Simulation summary

With r2SCAN meta-GGA, we obtain for Cr in an interstitial position in YAG (Y3Al5O12) (space group Ia-3d, #230) a shortest Cr–O bond length, q = +5 of 1.64 Å, a shortest Cr–O bond length, q = +4 of 1.76 Å, a shortest Cr–O bond length, q = +3 of 1.82 Å, a shortest Cr–O bond length, q = +2 of 1.88 Å and a shortest Cr–O bond length, q = +1 of 1.91 Å.
With DFT-LDA, we obtain for ZrO2 in the polar orthorhombic Pca2_1 structure with S substituted on 6.25% of the anion sites (stress-free, Zr32O60S4 cell, uniform polarization reversal with oxygen crossing the cation planes, through Pbcm) (remark: the same calculation in r2SCAN+rVV10 missed its lab check; real films switch at far lower fields) an intrinsic coercive field from max. dE/dP along the path, forward switching of 9.7 MV/cm and a backward-switching intrinsic E_c, from the steepest gradient of the energy–polarization path of 9.8 MV/cm.
With r2SCAN meta-GGA, we obtain for a free-standing 0.56 nm diameter [110] nanowire of OsSi (space group Pm-3m) (8 atoms per repeat, as Os4Si4) a fraction of bulk bonds broken in the ideal cut (bond cutoff 3.05 Å) of 46 % and a share of atoms with fewer nearest neighbours than in the bulk (ideal cut) of 100 %.
With r²SCAN+rVV10, we obtain for the band of the antisymmetric C-H stretch of CH3 bonded to Si (6 modes per cell) at the reacting site before the step O-SiMe3* + GaMe3 → O-GaMe2* + SiMe4 (earlier: SiMe3(NMe2) binds at O-H and loses NMe2 as HNMe2) on α-cristobalite SiO2(101) with 4.9 single silanols per nm² (1.6 nm² cell) (remark: such values missed their lab check in r2SCAN+rVV10) a lowest harmonic frequency in the band of 3089 1/cm, an upper end of the band's harmonic frequency range of 3098 1/cm, a harmonic wavenumber ν̃ probed by a surface-normal electric field of 3097 1/cm and an IR frequency in the harmonic approximation, with the E-field along the surface of 3091 1/cm.
Calculations on a 2-atom Ni cluster on β-Si3N4(10-10) with 4.5 NH2 and 4.5 NH per nm² (unreacted with the surface) with r²SCAN+rVV10 (remark: this method missed its lab check; may include a change of the surface itself; an atom lies within the surface; a lower flat form between the capping groups may have been missed; rests on an intact structure that is metastable against reacting with the surface) yield an E_upright/heaped − E_flat of -0.14 eV.
Calculations on a V_O defect in the vicinity of the interface between a-Al2O3 and the (11-20) surface of ZnO (4.2 Å into the amorphous Al2O3 from interface 2, at a site bonded to 3 Al) with r2SCAN meta-GGA (remark: one site in one model; one charge is only metastable; not converged with the cell's size; a lower structure may be missing; the same calculation in HSE06 missed its lab check) yield a trap energy E_T − E_V for the +2/+1 transition, with respect to the ZnO valence band of 4.16 eV and a trap energy E_T − E_V for the +2/0 transition, with respect to the ZnO valence band of 2.97 eV.
Calculations on the aqueous cleavage of the Si-H bond of Si-H at a corner of a ten-atom cage cut from silicon and capped with H, as on a (111) face (a cluster model of silicon) by OH⁻ with N(CH3)4⁺ (3 further explicit waters, etchant at 1 mol/L, its parts already together, associative path) with ωB97M-V/SMD//B3LYP-D4 (remark: this method missed its lab check) yield a ΔE‡_elec(gas) contribution to ΔG‡ (25 °C) of -30.5 kJ mol⁻¹, a ΔΔG‡_solv (continuum model, 25 °C) of 39.4 kJ mol⁻¹, a zero-point energy contribution to the Gibbs free energy of activation at 25 °C of 2.6 kJ mol⁻¹, a thermal enthalpy term in the activation free energy at 25 °C of -0.1 kJ mol⁻¹ and an entropy term (-TΔS) of the free energy barrier at 25 °C of 58.8 kJ mol⁻¹.
Calculations on F⁻(aq) with NH4⁺(aq) cleaving the Si-Si bond of Si(OH)2-Si on an edge of a ten-atom silicon cluster capped with H modelling a (100) surface (3 further explicit waters, etchant at 1 mol/L, its parts already together, associative path) with LC-ωPBE-D3(BJ)/SMD//B3LYP-D4 (remark: this method missed its lab check) yield a largest free energy barrier at 25 °C measured from the reactants or any preceding minimum of 51.2 kJ mol⁻¹ and a log10 of the per-bond transition state theory rate in s⁻¹ at 25 °C with 1 M preformed etchant complex of 3.8.
With r²SCAN ΔSCF on r²SCAN+rVV10 geometries, we obtain for a Si atom (bonded to H and 3 C) of intact adsorbed SiHMe3 on hydroxyl-covered monoclinic ZrO2(-111) with a bridging OH density of 4.5 × 10¹⁴ cm⁻² (coverage 0.75 per nm²) (remark: its lab check passed, but had no case like this) an E_B(Si 2p3/2) (adsorbate-free surface E_vac = 0, calibrated to one experimental line) of 105.45 eV.
With ωB97M-V/SMD//B3LYP-D4, we obtain for the intermediate in the aqueous cleavage of the Si-H bond of SiH-H on an edge of a ten-atom cage cut from silicon and capped with H, as on a (100) face (a cluster model of silicon) by HF2⁻ with NH4⁺ (3 further explicit waters, etchant at 1 mol/L, its parts already together, associative path; at this point: adduct) a Wiberg bond order (WBO) of the silicon–hydrogen bond to the leaving group of 0.91, a partial charge on the central Si from IAO population analysis of 0.59 e, an IAO atomic charge on the departing H atom of -0.16 e and a Si-F WBO (newly formed bond) of 0.30.
With B3LYP-D4/C-PCM, we obtain for the first transition state in the aqueous oxidation of the Si-Si bond of SiH(OH)-Si on an edge of a ten-atom cage cut from silicon and capped with H, as on a (100) face (a cluster model of silicon) by H2SO5 (3 further explicit waters, etchant at 1 mol/L, its parts already together, multistep oxidation; at this point: Si-O forms and 2 H transfers) a Si–Si_LG distance (LG: leaving group) of 2.397 Å, a magnitude of the unstable-mode frequency of 167 1/cm, a length of the forming Si–O bond of 1.818 Å and a ∠(forming bond, bond to LG) of 78 degrees.
With PBEsol on HSE06 geometries, we obtain for a pair made of a Si-on-C antisite and a Ti-for-Si substitution in 4H-SiC (space group P6_3mc, #186) (4H polytype, charge +3, spin 1/2, on the quasi-cubic site of C and the quasi-cubic site of Si, about Cs symmetry, nucleus: Ti with 2 Si at 2.25 to 2.29 Å and 4 C at 2.33 to 2.63 Å, part of the defect and with the most spin) (remark: transition-metal guests' couplings missed their lab check; the ground state is unsure; much of the isotropic part may be the PAW potential's error; the orbital term is left out, and may be large) a ⁴⁷Ti isotropic hyperfine coupling constant of 13.7 MHz.